| compound | case | theory | remark | mean nearest-neighbor distance of Sn [Å] | displacement of Sn from the lattice site [Å] | mean nearest-neighbor distance of the replaced atom in the undoped host [Å] |
|---|---|---|---|---|---|---|
| Sn-doped InP (F-43m, 6.25% of P sites substituted, 1.2×10²¹ cm⁻³) | ordered array of neutral impurities with -43m local symmetry, at the pure host's r2SCAN+rVV10 lattice parameters | r²SCAN | not checked against measurements | 2.707 | 0.00 | 2.549 |
| InAs (F-43m) with Sn on 6.25% of the As sites (1.1×10²¹ cm⁻³) | periodic array of neutral dopants, at the undoped r2SCAN+rVV10 lattice, site symmetry -43m | r²SCAN | not checked against measurements | 2.729 | 0.00 | 2.634 |